Computed values

crystal  symmetry  case  theory  surface energy γ [J/m2]
GaFe5(100) surface  Cmmm  thickness t = 3.9 Å  r2SCAN  2.19